DFT results

Calculations on MnNbVO₆ (manganese niobium vanadium oxide) in P1 with vdW-DF-C09 yield a net spin moment of 0.56 μB/atom.